Computed values

Ba1 Ca1 Li4 Te4 (P2/m, No. 10) by HSEsol → calculated smallest valence-to-conduction band separation at the same k-point 2.85 eV, ρ 4.21 g/cc, decomposition energy (negative if stable) 21 meV/atom
Co3 Y1 (R-3m, No. 166) by GGA-PBE → ΔEf -0.17 eV atom⁻¹
Ca1 O5 Ti2 (P-1, No. 2) by r2SCAN meta-GGA → mean atomic volume 12.4 Å^3/atom
BaMnSiTe4 (I-4) by r²SCAN+rVV10 → ΔEf -0.81 eV atom⁻¹